- As2 Ba1 Ir1 Rh1 (No. 119): DFT (r2SCAN) plasma frequency 4.10 eV, rms Fermi velocity 5.17 ×10⁵ m/s, resistivity times mean free path 16.0 ×10⁻¹⁶ Ω m², lowest plasma frequency 4.06 eV, highest plasma frequency 4.12 eV, resistivity times mean free path along best axis 15.8 ×10⁻¹⁶ Ω m²
- Hf1 In1 Nb2 (No. 44): DFT (r2SCAN) plasma frequency 3.69 eV, rms Fermi velocity 3.08 ×10⁵ m/s, resistivity times mean free path 12.1 ×10⁻¹⁶ Ω m², lowest plasma frequency 2.95 eV, highest plasma frequency 4.82 eV, resistivity times mean free path along best axis 7.50 ×10⁻¹⁶ Ω m²
- Au2 Ga1 Zn1 (No. 123): DFT (r2SCAN) plasma frequency 7.91 eV, rms Fermi velocity 12.3 ×10⁵ m/s, resistivity times mean free path 10.0 ×10⁻¹⁶ Ω m², lowest plasma frequency 7.22 eV, highest plasma frequency 8.23 eV, resistivity times mean free path along best axis 9.57 ×10⁻¹⁶ Ω m²
- Pd8CuGa2 (Immm): DFT (r2SCAN) plasma frequency 4.12 eV, rms Fermi velocity 4.23 ×10⁵ m/s, resistivity times mean free path 14.1 ×10⁻¹⁶ Ω m², lowest plasma frequency 4.11 eV, highest plasma frequency 4.12 eV, resistivity times mean free path along best axis 13.4 ×10⁻¹⁶ Ω m²
- Ag5 Au5 Pt2 (No. 12): DFT (r2SCAN) plasma frequency 5.78 eV, rms Fermi velocity 9.66 ×10⁵ m/s, resistivity times mean free path 14.9 ×10⁻¹⁶ Ω m², lowest plasma frequency 5.07 eV, highest plasma frequency 6.54 eV, resistivity times mean free path along best axis 12.4 ×10⁻¹⁶ Ω m²
- Au1 Ga4 La2 Pt3 (No. 115): DFT (r2SCAN) plasma frequency 4.49 eV, rms Fermi velocity 5.04 ×10⁵ m/s, resistivity times mean free path 12.9 ×10⁻¹⁶ Ω m², lowest plasma frequency 2.94 eV, highest plasma frequency 5.09 eV, resistivity times mean free path along best axis 10.1 ×10⁻¹⁶ Ω m²
- Ga1 Si1 Y1 (No. 74): DFT (r2SCAN) plasma frequency 3.45 eV, rms Fermi velocity 6.20 ×10⁵ m/s, resistivity times mean free path 27.9 ×10⁻¹⁶ Ω m², lowest plasma frequency 2.78 eV, highest plasma frequency 4.14 eV, resistivity times mean free path along best axis 21.0 ×10⁻¹⁶ Ω m²
- CrFe5 (C2/m): DFT (r2SCAN) plasma frequency 4.35 eV, rms Fermi velocity 3.99 ×10⁵ m/s, resistivity times mean free path 11.4 ×10⁻¹⁶ Ω m², lowest plasma frequency 3.89 eV, highest plasma frequency 4.67 eV, resistivity times mean free path along best axis 10.1 ×10⁻¹⁶ Ω m²
- In4 Pt2 Y5 (No. 55): DFT (r2SCAN) plasma frequency 2.99 eV, rms Fermi velocity 3.86 ×10⁵ m/s, resistivity times mean free path 23.8 ×10⁻¹⁶ Ω m², lowest plasma frequency 1.77 eV, highest plasma frequency 4.25 eV, resistivity times mean free path along best axis 13.8 ×10⁻¹⁶ Ω m²
- Cr1 Ti1 V2 (No. 123): DFT (r2SCAN) plasma frequency 4.94 eV, rms Fermi velocity 3.36 ×10⁵ m/s, resistivity times mean free path 7.51 ×10⁻¹⁶ Ω m², lowest plasma frequency 4.42 eV, highest plasma frequency 5.18 eV, resistivity times mean free path along best axis 6.72 ×10⁻¹⁶ Ω m²
- In2 Mg2 Ni1 (No. 72): DFT (r2SCAN) plasma frequency 5.62 eV, rms Fermi velocity 7.31 ×10⁵ m/s, resistivity times mean free path 12.2 ×10⁻¹⁶ Ω m², lowest plasma frequency 4.77 eV, highest plasma frequency 6.46 eV, resistivity times mean free path along best axis 9.70 ×10⁻¹⁶ Ω m²
- Yb3Rh3Ga8 (Immm): DFT (r2SCAN) plasma frequency 2.94 eV, rms Fermi velocity 3.01 ×10⁵ m/s, resistivity times mean free path 18.6 ×10⁻¹⁶ Ω m², lowest plasma frequency 2.32 eV, highest plasma frequency 3.51 eV, resistivity times mean free path along best axis 13.2 ×10⁻¹⁶ Ω m²